Cu2S (space group Cmcm) | r²SCAN | calculated band gap: 0.0 eV [experiment: Cu2S (P21/c): band gap = 1.2 eV (indirect)]
CdI2 (cadmium(II) iodide), two-dimensional crystal, under an in-plane biaxial strain of +1.5% | PBEsol+D3 | ionization potential: 6.2 eV
V6O7F5 (space group Amm2), Amm2 ordering, 62% unlike pairs | PBEsol | magnetic moment per atom: 0.6 μB per atom
AuBiO2 (space group P3m1) | LAK | direction-averaged hole mass mh (harmonic mean): 1.256 m_0